DFT results

- single Ni adatom on a pseudomorphic Ni monolayer on Cu(111): transition-state theory on PBEsol (remark: not checked against measurements; the added element's arrangement is assumed) adatom hop rate per path along the easy diffusion direction at 25 °C 8.1e+10 s⁻¹
- single Cu adatom on a pseudomorphic Cu monolayer on Ta(110): transition-state theory on PBEsol (remark: not checked against measurements; the adatom is metastable, as it's lower once it enters or rearranges the surface; the adatom is partly embedded, or the surface buckles under it; the added element's arrangement is assumed; the prefactor is assumed, and may be tenfold off; only a scale, as the barrier is under 3 kT) adatom hop rate per path along the easy diffusion direction at 250 °C 9.7e+11 s⁻¹, adatom hop rate per path along the easy diffusion direction at 400 °C 2.1e+12 s⁻¹
- one adsorbed Mg atom on an Mo(110) substrate: transition-state theory on RPBE with r²SCAN+rVV10's prefactor (remark: the same calculation in r2SCAN+rVV10 missed its lab check on barriers) adatom hop rate per path along the easy diffusion direction at 25 °C 3.4e+09 s⁻¹, adatom hop rate per path along the easy diffusion direction at 100 °C 1.3e+10 s⁻¹, adatom hop rate per path along the easy diffusion direction at 250 °C 6e+10 s⁻¹
- single Ru atom adsorbed on Ti(0001) at a biaxial strain of −1.5%: transition-state theory on RPBE with PBEsol's prefactor (remark: not checked against measurements) adatom hop rate per path along the easy diffusion direction at 25 °C 7.2e+07 s⁻¹, adatom hop rate per path along the easy diffusion direction at 100 °C 5.8e+08 s⁻¹, adatom hop rate per path along the easy diffusion direction at 250 °C 6.3e+09 s⁻¹, adatom hop rate per path along the easy diffusion direction at 400 °C 2.3e+10 s⁻¹
- isolated Ru adatom on 1 ML pseudomorphic Rh/Ru(0001): transition-state theory on PBEsol with r²SCAN+rVV10's prefactor (remark: not checked against measurements; the added element's arrangement is assumed) adatom hop rate per path along the easy diffusion direction at 25 °C 6.8e+07 s⁻¹, adatom hop rate per path along the easy diffusion direction at 100 °C 5.4e+08 s⁻¹, adatom hop rate per path along the easy diffusion direction at 250 °C 5.7e+09 s⁻¹, adatom hop rate per path along the easy diffusion direction at 400 °C 2.1e+10 s⁻¹
- isolated Co adatom on single-layer WSe2: transition-state theory on r²SCAN+rVV10 (remark: this method missed its lab check on barriers; assumes that the spin changes freely along the path) adatom hop rate per path along the easy diffusion direction at 25 °C 3100 s⁻¹, adatom hop rate per path along the easy diffusion direction at 100 °C 310000 s⁻¹, adatom hop rate per path along the easy diffusion direction at 250 °C 6.1e+07 s⁻¹, adatom hop rate per path along the easy diffusion direction at 400 °C 1.1e+09 s⁻¹
- one adsorbed Pt atom on an Co(0001) substrate: transition-state theory on r²SCAN+rVV10 with RPBE's prefactor (remark: this method missed its lab check on barriers; only a scale, as the barrier is under 3 kT) adatom hop rate per path along the easy diffusion direction at 100 °C 9.7e+10 s⁻¹, adatom hop rate per path along the easy diffusion direction at 250 °C 2.2e+11 s⁻¹, adatom hop rate per path along the easy diffusion direction at 400 °C 3.4e+11 s⁻¹
- Cu adatom on pseudomorphic 2 ML Ru/Rh(111): transition-state theory on RPBE with PBEsol's prefactor (remark: not checked against measurements; the added element's arrangement is assumed; only a scale, as the barrier is under 3 kT) adatom hop rate per path along the easy diffusion direction at 100 °C 1.1e+11 s⁻¹, adatom hop rate per path along the easy diffusion direction at 250 °C 2.5e+11 s⁻¹, adatom hop rate per path along the easy diffusion direction at 400 °C 4e+11 s⁻¹
- single W adatom on a pseudomorphic Ta bilayer on W(110): transition-state theory on PBEsol with r²SCAN+rVV10's prefactor (remark: not checked against measurements; the added element's arrangement is assumed) adatom hop rate per path along the easy diffusion direction at 25 °C 15 s⁻¹, adatom hop rate per path along the easy diffusion direction at 100 °C 2600 s⁻¹, adatom hop rate per path along the easy diffusion direction at 250 °C 930000 s⁻¹, adatom hop rate per path along the easy diffusion direction at 400 °C 2.4e+07 s⁻¹
- lone Ir adatom on an Mn-doped Ir(111) surface (1/4 of top-layer sites substituted): transition-state theory on r²SCAN+rVV10 with PBEsol's prefactor (remark: not checked against measurements; the program warned about an electronic state; the added element's arrangement is assumed) adatom hop rate per path along the easy diffusion direction at 25 °C 100 s⁻¹, adatom hop rate per path along the easy diffusion direction at 100 °C 12000 s⁻¹, adatom hop rate per path along the easy diffusion direction at 250 °C 2.9e+06 s⁻¹, adatom hop rate per path along the easy diffusion direction at 400 °C 6e+07 s⁻¹
- a single Nb adatom on monolayer MoS2: transition-state theory on HSE06//r²SCAN+rVV10 with r²SCAN+rVV10's prefactor (remark: the same calculation in r2SCAN+rVV10 missed its lab check on barriers) adatom hop rate per path along the easy diffusion direction at 25 °C 1.4 s⁻¹, adatom hop rate per path along the easy diffusion direction at 100 °C 500 s⁻¹, adatom hop rate per path along the easy diffusion direction at 250 °C 400000 s⁻¹, adatom hop rate per path along the easy diffusion direction at 400 °C 1.6e+07 s⁻¹